First-principles data

Within r2SCAN meta-GGA, Zr2TiGeO8 (I-4, No. 82) is found to have a rigidity modulus of 53 GPa and a Young's modulus of elasticity of 148 GPa.

Hf8Cu5Pb2 (I4/mmm, No. 139) was studied in r2SCAN meta-GGA, where its rigidity modulus equals 44 GPa and its Young's modulus of elasticity equals 116 GPa.

Within r2SCAN meta-GGA, Gd12Mg3Al10Si6O48 (R-3, No. 148) is found to have a rigidity modulus of 95 GPa and a Young's modulus of elasticity of 240 GPa.

Within r2SCAN+U, AlIrV2O8 (C2/m, No. 12) is found to have a rigidity modulus of 64 GPa and a Young's modulus of elasticity of 162 GPa.

Y2BeB2O7 (P-421m, No. 113) was studied in r2SCAN meta-GGA, where its rigidity modulus equals 115 GPa and its Young's modulus of elasticity equals 288 GPa.

Within r2SCAN meta-GGA, BaAl2C2 (I4/mmm) is found to have a rigidity modulus of 65 GPa and a Young's modulus of elasticity of 159 GPa.

Sr3CuZn2Si3 (Cmcm, No. 63) was studied in DFT-LDA, where its rigidity modulus equals 42 GPa and its Young's modulus of elasticity equals 104 GPa.

FePt2 (I4/mmm, No. 139) was studied in r2SCAN meta-GGA, where its rigidity modulus equals 85 GPa and its Young's modulus of elasticity equals 228 GPa.

Cu2CdGeO4 (C2/c, No. 15) was studied in r2SCAN meta-GGA, where its rigidity modulus equals 47 GPa and its Young's modulus of elasticity equals 127 GPa.

PdO2 (palladium dioxide) (Pnnm, No. 58) was studied in r2SCAN+rVV10, where its rigidity modulus equals 93 GPa and its Young's modulus of elasticity equals 243 GPa.

TaZn2P3 (Cmc21) was studied in r2SCAN meta-GGA, where its rigidity modulus equals 24 GPa and its Young's modulus of elasticity equals 66 GPa.

Bi17Se2 (R-3m, No. 166) was studied in r2SCAN+rVV10, where its rigidity modulus equals 12 GPa and its Young's modulus of elasticity equals 33 GPa.